First-principles data

r2SCAN with HSE06 band edges predicts that Pd at the Si position in alpha-trisilicon tetranitride (space group P31c) (substitutional on Wyckoff letter c (multiplicity 6), nitrogen coordination number 4, mean neighbour distance 1.74 Å) has a lowest stable charge of -4 e. r2SCAN + SOC + Boltzmann transport with a constant mean free path gives K3Au5Pb (space group Imma) (structure optimized with r2SCAN, axes chosen so that b > c > a) (remark: not checked against measurements) a transverse orbital magnetoresistance Δρ/ρ (averaged over three axes, with field times mean free path at 100 T nm) of 3.8 %, a transverse orbital magnetoresistance Δρ/ρ (averaged over three axes, with field times mean free path at 1000 T nm) of 100 %, a longitudinal orbital magnetoresistance Δρ/ρ (averaged over three axes, with field times mean free path at 100 T nm) of 2.0 % and a longitudinal orbital magnetoresistance Δρ/ρ (averaged over three axes, with field times mean free path at 1000 T nm) of 37 %. HSE06 on r2SCAN geometries (VASP) gives interstitial helium at an intrinsic stacking fault on the (111) plane of indium(III) antimonide (space group F-43m) (net charge 0, measured from its minimum-energy position in the bulk) (remark: not checked against measurements) a site energy (2.0 Å from the fault's middle towards the anion face, beside 3 In and 3 Sb) of -0.100 eV. PBE0-D3(BJ)//ωB97X-D3(BJ) gives gaseous ZnMe(CH2SiMe3) (name: methyl(trimethylsilylmethyl)zinc) a vertical ionization energy of 8.67 eV.